(101)-oriented alpha-cristobalite SiO2 with 4.9 Q3 Si-OH surface sites per nm², band of the skeletal bend at N bonded to two C and Hf (mixed with the Hf-N stretch of N bonded to two C and Hf; one mode per cell) at the reacting site after the step Hf-O-H* + Hf(NMe2)4 → Hf-O-Hf(NMe2)3* + HNMe2 (earlier: HfCl4 binds at O-H and loses Cl as HCl, then H2O replaces the grafted group's Cl with OH, releasing HCl (three times)), cell covering 1.6 square nanometres by r²SCAN+rVV10 (remark: the product may have lower forms) → band composition (share of the assigned motion) 33 %
SiH2I2 on Co/Si-terminated CoSi(100) with 4.3 preadsorbed PF3 per nm², 1.17 nm² of surface per periodic cell by rev-vdW-DF2 (remark: this method missed its lab check on clean surfaces; an adsorbate has partly split; an adsorbed state may be short-lived; it may split as it lands; it binds differently on the clean surface) → adsorption energy difference from the bare surface (positive if weaker) 1.58 eV
amorphous Ga2O3 (a-Ga2O3), O atom (bonded to 3 Ga at 1.86 to 2.01 Å), non-defective cell, melt-quench realization 5 by r2SCAN (remark: such values missed their lab check; a learned potential made the glass) → ¹⁷O quadrupolar coupling constant C_Q 6.97 MHz, EFG asymmetry parameter η 0.16
monoclinic HfO2, C–La defect pair (CO–LaHf), most stable configuration of each charge state by DD-r²SCAN (remark: not checked against measurements) → defect relaxation volume for q = 0 18.3 Å^3